compound & space group & system & functional & remark & result \\
\hline
monoclinic ZrO2 & P21/c, no. 14 & Au incorporated on the Zr sublattice (AuZr), ground-state configuration in each charge state & HSE & not checked against measurements & V_rel (q = -1, E_F = VBM) 4.0 Å^3; relaxation volume ΔV_rel of the -1 charge state, Fermi energy at the conduction band edge 4.6 Å^3; dΔE_f/dε for (001) in-plane biaxial strain (positive in tension), q = -1, ε_F = 0 at the VBM -163 meV/%; strain coefficient of the formation energy for uniaxial stress along [100], tension positive, charge state q = -1, E_F = VBM -23 meV/% \\
vapor-phase conversion of MoOF4 and AlH(CH3)2 into MoH(O)F3 and Al(CH3)2F by exchange of ligands & - & - & ωB97X-D3(BJ) & - & Mo–F bond distance (reacting bond, first reactant) 1.84 Å; Mayer bond order of the first reactant's reacting molybdenum–fluorine bond 0.90; Mo partial charge in the first reactant (Hirshfeld scheme) 1.13 e; reacting Al-H bond distance in reactant 2 1.59 Å; Mayer bond order in reactant 2 of the Al–H bond involved in the reaction 0.94; Hirshfeld charge on Al in the second reactant 0.55 e \\
diamond-cubic Ge & Fd-3m & interstitial P & HSE & - & nearest-neighbour distance d_NN of P (neighbour: Ge), charge +1 2.21 Å; nearest-neighbour distance d_NN of P (neighbour: Ge), charge 0 2.21 Å; nearest-neighbour distance d_NN of P (neighbour: Ge), charge -1 2.19 Å \\
θ-CuGa2 & P4/mmm & r2SCAN structure & PBEsol + Boltzmann transport with a constant mean free path & the same calculation in r2SCAN missed its lab check & effective carrier density derived from the magnitude of the averaged Hall coefficient at 295 K 117 ×10²² cm⁻³; Hall mobility per nm of mean free path at 295 K 0.0555 cm2/V·s \\
the aqueous cleavage of the Si-C bond of Si(OH)3-C(SiH3)3 (a cluster model of SiC or SiCO) by acid hydrolysis with H3O⁺ & - & 3 further explicit waters, etchant at 1 mol/L, an alternative to the lowest path found, direct path with no adduct & ωB97M-V/SMD//B3LYP-D4 & this method missed its lab check; probably too high, as the hydronium must stay beside the bond & ΔG‡ at 25 °C (maximum rise in G from the reactants or any prior minimum) 180.2 kJ mol⁻¹ \\
bare Cu(111) surface & - & (cyclopentadienyl)tris(dimethylamido)hafnium adsorbed on a full inhibitor layer of HCOOH (bound by HCOOH → CHO2* + ½ H2; 6.7 per nm²), less one molecule per cell,, in-plane cell area 1.48 nm² & r2SCAN+rVV10 & not checked against measurements; the inhibitors move aside, over an unknown barrier & molecular adsorption energy (negative if bound) -0.97 eV \\
abstraction SiH2I2(g) + CH3(g) → SiH2I(g) + CH3I(g) & - & - & ωB97X-D3(BJ) & - & Si–I bond distance (reacting bond, first reactant) 2.41 Å; Mayer bond order of the first reactant's reacting silicon–iodine bond 1.18; Si partial charge in the first reactant (Hirshfeld scheme) 0.24 e \\
the reaction 1/2 [IrCl3]2(g) + 1/2 SiH4(g) → Ir(s) + 1/2 SiHCl3(g) + 3/2 HCl(g) & - & - & optB88-vdW//rev-vdW-DF2 & this method missed its lab check, putting depositions too far uphill & electronic reaction energy ΔE_r -2.93 eV; ΔG_rxn (200 °C, each gas at 1 bar) -3.55 eV; ΔG_rxn (300 °C, each gas at 1 bar) -3.68 eV; ΔG_rxn (400 °C, each gas at 1 bar) -3.80 eV \\
transition state of the gas-phase reaction Hf(CH3)2Cp2 + SiF(OSiH3)3 → Hf(CH3)Cp2F + Si(CH3)(OSiH3)3 & - & singlet path; second reactant: a molecular model of a fluoride; surface modeled: silica & ωB97X-D3(BJ) & - & imaginary frequency ν‡ (absolute value) 203 cm⁻¹; total Hirshfeld charge of the reactant 1 fragment 0.14 e \\
tetragonal ZrGeSb & P4/nmm, no. 129 & cell and coordinates from the r²SCAN meta-GGA & PBEsol + Boltzmann transport with a constant mean free path & the same calculation in r2SCAN missed its lab check; so anisotropic that a polycrystal's value can lie far from the mean & effective carrier density derived from the magnitude of the averaged Hall coefficient at 295 K 1.67 ×10²² cm⁻³; Hall mobility per nm of mean free path at 295 K 2.02 cm2/V·s \\
gaseous ZrEt & - & - & ωB97M-V//PBE0-D3(BJ) & a ground state's spin is unsure & energy of the quartet relative to the doublet 15.0 kJ/mol \\
a-InGaZnO4 (cooling rate 270 K/ps) & - & O atom (bonded to 1 In, 1 Ga and 2 Zn; to 2 In and 1 Ga without the defect; 3.25 Å from the defect) at interstitial H (charge -1; as a hydroxyl; nearest metals Zn at 2.4 Å, Ga at 2.4 Å, Ga at 2.8 Å, Ga at 3.4 Å and Ga at 3.6 Å) & r²SCAN & not checked against measurements; a learned potential made the glass; metals trap two of the electrons, and in HSE06 such forms are almost never as stable as charge +1; includes a lasting rearrangement of the glass; without the cell's charged background, about 0.2 eV higher per unit of positive charge; with the core hole its sign may differ & initial-state O 1s core-level binding energy shift relative to the O average in the defect-free film -0.40 eV; initial-state O 1s core-level binding energy shift relative to the same atom in the defect-free structure 0.05 eV \\
clean surface of amorphous HfO2 & - & etch step ClF3(g) → ClF (near the surface, with no covalent bond to it) + F (on 1 Hf) + F (on 1 O) (ClF3 breaking its Cl-F bond), 1.19 nm² slab cell & ωB97M-V//r2SCAN+rVV10 & not checked against measurements; one patch of a glass that a learned potential made & reaction energy referenced to the separated reactants -2.70 eV \\
bixbyite In2O3 & Ia-3, no. 206 & Ta incorporated on the In sublattice (TaIn), ground-state configuration in each charge state & HSE & not checked against measurements & E_f(strained) − E_f(unstrained) for q = +2 at E_F = E_VBM, hydrostatic ΔV/V_0 = -1.5% -29 meV; E_f(strained) − E_f(unstrained) for q = +2 at E_F = E_VBM, hydrostatic ΔV/V_0 = +1.5% 28 meV; change in defect formation energy at -2% biaxial strain in the (001) plane, most favorable orientation, charge state +2, Fermi level at the VBM 15 meV; change in defect formation energy at +2% biaxial strain in the (001) plane, most favorable orientation, charge state +2, Fermi level at the VBM 82 meV; formation enthalpy change of the defect in charge state +2 with uniaxial loading along [110] to -1% strain, preferred orientation, Fermi energy at the valence-band edge 1 meV; formation enthalpy change of the defect in charge state +2 with uniaxial loading along [110] to +1% strain, preferred orientation, Fermi energy at the valence-band edge 9 meV \\
O vacancy in the interfacial region of orthorhombic Hf0.5Zr0.5O2(100) on amorphous SiO2 & - & 4.6 Å into the amorphous SiO2 from interface 2, at a site bonded to 2 Si, Fermi level at the VBM of orthorhombic Hf0.5Zr0.5O2, against O2 molecules & r²SCAN & one site in one model; not converged with the cell's size; not checked against measurements & formation energy (q = +2) 2.74 eV \\
shorted metal-ferroelectric-metal structure of Pca2_1 Hf0.5Zr0.5O2(001) with O-terminated RuO2(100) as top and bottom electrodes & - & 8 cation planes thick, ordered alloy, rutile RuO2 strained to fit the film, abrupt single-domain model, polarization counted from cubic fluorite, polarized from bottom to top, with one O moved from the film's outermost layer into the electrode at the bottom interface, one per 79 Å², neutral cell & RPBE on r2SCAN+rVV10 geometries & not checked against measurements; includes a change in the film far from the defect; an unfinished lab check has two electrodes in the wrong order; the film became distorted at an interface & energy to transfer that O atom into the electrode 3.78 eV \\